Computed values

We ran GGA-PBEsol on the (101) surface of CuO (P42/mmc) (5.0 Å film) and found that its mean distance to the nearest neighbour is 1.849 Å, its distance between the film's outermost nuclei is 3.542 Å and its shortest distance between two atoms is 1.824 Å.
When In3AsSb2(1 0 0) (I-4m2) (t_film = 4.6 Å) is calculated with GGA-PBE, the mean distance to the nearest neighbour is 2.738 Å, the distance between the film's outermost nuclei is 3.328 Å and the shortest distance between two atoms is 2.620 Å.
When tetragonal diiron arsenide(1 0 0) (t_film = 7.3 Å) is calculated with GGA-PBE, the mean distance to the nearest neighbour is 2.450 Å, the distance between the film's outermost nuclei is 6.311 Å and the shortest distance between two atoms is 2.400 Å.
When AuInSn(0001) (R-3m) (t_film = 7.6 Å) is calculated with GGA-PBEsol, the mean distance to the nearest neighbour is 2.832 Å, the distance between the film's outermost nuclei is 5.650 Å and the shortest distance between two atoms is 2.812 Å.
When CsCl-type TaW(1 1 0) (t_film = 9.2 Å) is calculated with GGA-PBE, the mean distance to the nearest neighbour is 2.755 Å, the distance between the film's outermost nuclei is 6.793 Å and the shortest distance between two atoms is 2.747 Å.
We ran DFT-LDA on a (11-20) film of NbN (about 9 Å thick, with Ga for the outermost Nb) and found that its mean distance to the nearest neighbour is 2.091 Å, its height between the outermost atoms is 7.864 Å and its distance from a replaced site to the nearest atom of the rest of the film is 2.045 Å.
When the (110) surface of AgCd (Pm-3m) (9.4 Å film) is calculated with r2SCAN meta-GGA, the mean distance to the nearest neighbour is 2.912 Å, the distance between the film's outermost nuclei is 7.572 Å and the shortest distance between two atoms is 2.905 Å.
We ran GGA-PBE on Hf2PbSi(1 0 0) (Pmn2_1) (t_film = 4.0 Å) and found that its mean distance to the nearest neighbour is 2.770 Å, its distance between the film's outermost nuclei is 3.775 Å and its shortest distance between two atoms is 2.711 Å.
When AgInSn(0 1 0) (Cm) (t_film = 4.3 Å) is calculated with GGA-PBE, the mean distance to the nearest neighbour is 2.953 Å, the distance between the film's outermost nuclei is 3.834 Å and the shortest distance between two atoms is 2.919 Å.
We ran GGA-PBE on ordered PtGe0.5Si0.5(1 0 0) (Pmn2_1) (t_film = 5.5 Å) and found that its mean distance to the nearest neighbour is 2.427 Å, its distance between the film's outermost nuclei is 3.830 Å and its shortest distance between two atoms is 2.387 Å.
We ran GGA-PBE on the (11-20) surface of CoCu (P-6m2) (3.7 Å film) and found that its mean distance to the nearest neighbour is 2.348 Å, its distance between the film's outermost nuclei is 2.473 Å and its shortest distance between two atoms is 2.153 Å.
We ran GGA-PBEsol on Ta3CN2(0 1 0) (Ama2) (t_film = 4.5 Å) and found that its mean distance to the nearest neighbour is 1.999 Å, its distance between the film's outermost nuclei is 3.517 Å and its shortest distance between two atoms is 1.983 Å.
We ran GGA-PBEsol on TiSnSe4(1 1 0) (Imma) (t_film = 7.8 Å) and found that its mean distance to the nearest neighbour is 2.514 Å, its distance between the film's outermost nuclei is 6.021 Å and its shortest distance between two atoms is 2.416 Å.
We ran GGA-PBEsol on Hg2AsI(11-20) (R3m) (t_film = 9.0 Å) and found that its mean distance to the nearest neighbour is 2.588 Å, its distance between the film's outermost nuclei is 7.240 Å and its shortest distance between two atoms is 2.487 Å.
We ran PBE+D3(BJ) on an atomically thin sheet of Sb2Se3 (antimony triselenide) (Pnma) (2-layer-thick film) and found that its mean distance to the nearest neighbour is 2.675 Å, its height between the outermost atoms is 11.23 Å and its mean spacing of the layers is 5.967 Å.
We ran GGA-PBEsol on ordered PbSe0.2Te0.8(1 1 0) (I4/mmm) (t_film = 9.6 Å) and found that its mean distance to the nearest neighbour is 3.091 Å, its distance between the film's outermost nuclei is 6.413 Å and its shortest distance between two atoms is 2.906 Å.
When monoclinic zirconium dioxide(0 0 1) (P2_1/c) (t_film = 5.2 Å) is calculated with GGA-PBEsol, the mean distance to the nearest neighbour is 1.983 Å, the distance between the film's outermost nuclei is 4.464 Å and the shortest distance between two atoms is 1.969 Å.
We ran GGA-PBE on the (110) surface of Ti4CN3 (P4/mmm) (8.5 Å film) and found that its mean distance to the nearest neighbour is 2.049 Å, its distance between the film's outermost nuclei is 6.609 Å and its shortest distance between two atoms is 1.945 Å.
We ran GGA-PBEsol on ordered NiGe0.5Si0.5(0 1 0) (P2_1/m) (t_film = 5.1 Å) and found that its mean distance to the nearest neighbour is 2.261 Å, its distance between the film's outermost nuclei is 3.401 Å and its shortest distance between two atoms is 2.231 Å.
We ran GGA-PBE on ordered InP0.5Sb0.5(11-20) (R-3m) (t_film = 8.0 Å) and found that its mean distance to the nearest neighbour is 2.754 Å, its distance between the film's outermost nuclei is 6.311 Å and its shortest distance between two atoms is 2.571 Å.
When rock salt lithium chloride(1 1 0) (Fm-3m) (t_film = 7.2 Å) is calculated with GGA-PBEsol, the mean distance to the nearest neighbour is 2.362 Å, the distance between the film's outermost nuclei is 5.486 Å and the shortest distance between two atoms is 2.336 Å.
We ran GGA-PBE on a (010) slab of ordered Ba0.5Sr0.5Mg (approximately 8 Å thick, indexed in the ordered unit cell, with Rb on the outermost Ba sites) and found that its mean distance to the nearest neighbour is 3.323 Å, its height between the outermost atoms is 7.794 Å and its distance from a replaced site to the nearest atom of the rest of the film is 4.019 Å.
When the (010) surface of Hf2CN (Pmmn) (4.5 Å film) is calculated with GGA-PBEsol, the mean distance to the nearest neighbour is 2.187 Å, the distance between the film's outermost nuclei is 2.334 Å and the shortest distance between two atoms is 2.151 Å.
When cubic strontium fluoride(1 1 1) (Fm-3m) (t_film = 6.6 Å) is calculated with r2SCAN meta-GGA, the mean distance to the nearest neighbour is 2.481 Å, the distance between the film's outermost nuclei is 4.951 Å and the shortest distance between two atoms is 2.470 Å.